Simulation summary

Compound  Symmetry  Method  Average distance from the Cl site to its first coordination shell [Å]
Cs3La3Si2Cl4  Cc, no. 9  DFT (PBE)  3.143